{"formula": "B2 WMo", "xc": "PET-OMat-S (machine-learned potential)", "total energy with respect to the Cmmm structure [meV/atom]": -12.32}
{"formula": "Mg6GeZnSe8", "sg": "No. 12", "xc": "PBE", "computed electronic band gap [eV]": 0.64}